rev-vdW-DF2 run on (0001) surface of β-Si₃N₄ bearing 6.0 NH₂ and 6.0 NH per square nanometer, band of the rock of NH2 bonded to Si (mixed with the wag of NH2 bonded to Hf and Si; the highest in wavenumber of 3 such; one mode per cell) at the reacting site after the step N-HfCl(NH2)2* + NH3 → N-Hf(NH2)3* + HCl (earlier: HfCl4 binds at N-H and loses Cl as HCl, then NH3 replaces the grafted group's Cl with NH2, releasing HCl (twice)), cell area 1.5 nm² (remark: not checked against measurements; the product may have lower forms) finished: infrared intensity (per cell, field normal to the surface) = 7.5 km/mol
rev-vdW-DF2 run on OH-terminated amorphous SiO₂ (4.1 OH nm⁻²), band of the Si-O stretch of OH bonded to Si (mixed with the bend of OH bonded to Si; motion of the slab's own bonds; the higher in wavenumber of 2 such; one mode per cell) at the reacting site before the step O-H* + SiMe3(OEt) → O-SiMe2(OEt)* + CH4, cell area 1.5 nm² (remark: not checked against measurements; one small patch, and a learned potential made the glass) finished: infrared intensity (per cell, field normal to the surface) = 0.0 km/mol
GGA-PBEsol run on clean Si(111)-2×2 with adatoms, band of the wag of PH2 bonded to Si (one mode per cell) at the reacting site after the step PH3(g) → PH2* + H* (at an adatom and the nearest rest atom (bare Si and bare Si)), 1.5 nm² cell (remark: not checked against measurements; the product may have lower forms) finished: infrared intensity (per cell, field normal to the surface) = 0.0 km/mol